Calculated properties

When VTi3O6 [R3, No. 146] is calculated with OFR2, the density of states N(E) averaged over approximately EF ± 0.4 eV is 0.432 states/eV per atom, the spin polarization near the Fermi level is -38.16 % and the maximum local spin moment is 1.969 μ_B.

We ran r2SCAN meta-GGA on Sb-site Pb (Pb_{Sb}) in InHf6Sb [Pm-3, No. 200] (1 out of 4) and found that its density of states N(E) averaged over approximately EF ± 0.4 eV is 0.999 states/eV per atom.

We ran mBEEF on a neutral Te vacancy in MgPd5Te [P4/mmm] (28-atom cell) and found that its density of states N(E) averaged over approximately EF ± 0.4 eV is 0.521 states/eV per atom.

We ran r2SCAN meta-GGA on a neutral Mg-on-Cu antisite defect (Mg_{Cu}) in Ga2Cu2ScMg [P-3m1, No. 164] (periodic cell with 36 atoms) and found that its density of states N(E) averaged over approximately EF ± 0.4 eV is 0.379 states/eV per atom.